According to PET-OMat-S (machine-learned potential), WS3 (P-42_1m) (remark: doubtful: it includes the strain energy of another functional's geometry) has a relative energy E_rel (reference: P4/nmm structure) of -145.9 meV per atom.

According to LDA, SnGe7Se8 (Cm) (+1.6% biaxial strain in the (001) plane) (remark: doubtful) has an effective mass of electrons of 0.20 m0.